{"compound": "cubic Au₃Cu", "space_group": "Pm3̄m", "system": "+1.2% shear strain between [110] and [001]", "method": "EAM (force field)", "energy relative to the unstrained structure [meV per atom]": 0.345, "shearing stress [GPa]": 0.601}
{"compound": "rhombohedral ordered InP₀.₂₅As₀.₂₅Sb₀.₅", "space_group": "R3m", "system": "at 1.5 GPa", "method": "HSE06", "theoretical band gap [eV]": 0.00}
{"compound": "orthorhombic AlBP₂", "space_group": "Pmc2₁", "method": "MS1", "average volume per atom [A^3/atom]": 15.9}
{"compound": "trigonal InSbSSe₂", "space_group": "P3m1", "method": "PET-OMAD-S+D3(BJ) (machine-learned potential)", "average volume per atom [A^3/atom]": 23.5}
{"compound": "Zn2HgTe3", "space_group": "I212121", "method": "r2SCAN", "average nearest-neighbor distance around Hg (CN = 4) [Å]": 2.857}
{"compound": "wurtzite-kesterite Cu₂ZnSiS₄", "system": "+2% uniaxial strain along [100], other dimensions held", "observed": "unstrained Cu2ZnSiS4 (wurtz-stannite, Pmn21): smallest direct gap 3.32 eV (300 K)", "method": "r2SCAN", "theoretical direct band gap [eV]": 1.980}
{"compound": "rhombohedral Al₃B₂P₃As₂", "space_group": "R3m", "method": "LDA", "remark": "doubtful: the gap is so narrow that the bands may be inverted", "electron band mass [mₑ]": 0.35}
{"compound": "tetragonal Ta₂WRu₂", "space_group": "I4mm", "method": "PBEsol", "remark": "without LO-TO splitting", "highest optical phonon frequency at Γ [cm⁻¹]": 181}
{"compound": "trigonal In₂AlN₃", "space_group": "P3̄m1", "system": "+0.8% biaxial strain in the (0001) plane", "method": "r2SCAN", "average volume per atom [A^3/atom]": 11.3}
{"compound": "CrIrS", "space_group": "Cmcm", "method": "PBEsol+DMFT", "maximum long-time d-shell magnetic moment in the paramagnetic phase [μ_B]": 0.273, "maximum short-time (τ = 0) d-shell moment [μ_B]": 2.002, "quasiparticle mass enhancement": 1.211}
{"compound": "monoclinic Mg₄SbPN₆", "space_group": "Cm", "method": "PBEsol", "remark": "without LO-TO splitting", "highest optical phonon frequency at Γ [cm⁻¹]": 928}
{"compound": "orthorhombic Mg₃SSe₂", "space_group": "Immm", "method": "PBEsol+D3(BJ)", "theoretical band gap [eV]": 1.95}
{"compound": "tetragonal Cu₂MgGeSe₄", "space_group": "I4̄", "method": "PBEsol", "Hill shear modulus [GPa]": 23.48, "modulus of elasticity (Hill average) [GPa]": 62.74, "elastic constant C11 [GPa]": 82.37, "elastic constant C12 [GPa]": 53.29, "elastic constant C13 [GPa]": 54.33, "elastic constant C33 [GPa]": 85.96}
{"compound": "monoclinic Al₄SnO₈", "space_group": "C2/m", "method": "PBEsol+D3", "E_form [eV atom⁻¹]": -2.75}
{"compound": "ScInCdSe3", "space_group": "Cmcm", "method": "PBEsol", "Hill shear modulus [GPa]": 16.32, "modulus of elasticity (Hill average) [GPa]": 41.97, "Poisson's ratio (Voigt–Reuss–Hill average)": 0.286, "polycrystalline longitudinal sound velocity [km s⁻¹]": 3.084, "polycrystalline shear wave velocity [km s⁻¹]": 1.689}
{"compound": "orthorhombic SrCaMgAsP", "space_group": "Cmc2₁", "method": "PBEsol", "remark": "doubtful", "average ε_∞": 8.908, "directionally averaged long-wavelength refractive index": 2.985}